Crystal  System  Method  Remark  Vibrational frequency in the harmonic approximation [cm-1]
hydroxylated α-cristobalite SiO2(101) (single silanols, 4.9 OH/nm²)  band of the bend of OH bonded to Hf and Si (one mode per cell) at the reacting site after the step O-HfCl(OH)2* + H2O → O-Hf(OH)3* + HCl (earlier: HfCl4 binds at O-H and loses Cl as HCl, then H2O replaces the grafted group's Cl with OH, releasing HCl (twice)), cell area 1.6 nm²  r²SCAN+rVV10  such values missed their lab check in r2SCAN+rVV10; the product may have lower forms  1003